DFT results

(100) SrRh4Bi12 surface (space group Im-3) by r2SCAN+rVV10 => work function Φ 4.21 eV
Ba7CrNb4V4O24 (space group C2) by HSE06 => calculated VBM–CBM gap 2.50 eV
Sb2Se (space group P-3m1) by rev-vdW-DF2 => cell volume per atom 29.0 Å³/atom
(130) Zr3GeN surface (space group Cmcm) by RPBE => DFT-RPBE CO adsorption energy -2.075 eV